With r²SCAN+rVV10, we obtain for a surface O atom (bonded to Si, and to Sb of the adsorbate; accepting an H bond from O; 0.7 Å below the adsorbate-free surface's top heavy atom; one of 2 alike) beside the adsorbed product of the step O-H* + O-Sb(NMe2)2* → (O)2Sb(NMe2)* + HNMe2 (earlier: Sb(NMe2)3 binds at O-H and loses NMe2 as HNMe2) on a-SiO₂ (4.1 OH/nm²) (coverage 0.69 per nm²) (remark: one small patch, and a learned potential made the glass; the surface is metastable, as it has a lower form; the product may have lower forms) a bond length O-Si of 1.61 Å, a bond length O-Sb (to the adsorbate) of 2.03 Å and a hydrogen-bond length from H to its acceptor (accepted from O) of 1.76 Å.